Computed values

Formula  System  Theory  Remark  Result
(CH3)3CNH2* → CH3C(CH2)(CH3)NH2* + H* on EtCp-precovered Ru(0001) (1.9 EtCp/nm²)  lateral cell area: 1.59 nm²  harmonic transition-state theory on r2SCAN+rVV10//rev-vdW-DF2  the same calculation in rev-vdW-DF2 missed its lab check on clean surfaces' barriers; any barrier to entering the layer is left out; may be too fast, as any rise to the separated fragments isn't counted  log10 of the reactive sticking probability at 300 °C, assuming no blocking by the layer -0.1
decomposition of surface-bound MoO2I2 to surface-bound MoOI2 and oxygen adatom on Mo(111)  -  harmonic transition-state theory on rev-vdW-DF2  this method missed its lab check on barriers; it probably has a faster way to split  log10 of the reactive sticking coefficient at 300 °C 0.0
decomposition of surface-bound AlH2F to surface-bound AlHF and hydrogen adatom on Rh(111)  -  harmonic transition-state theory on optB88-vdW//rev-vdW-DF2  the same calculation in rev-vdW-DF2 missed its lab check on barriers  log10 of the reactive sticking coefficient at 300 °C 0.0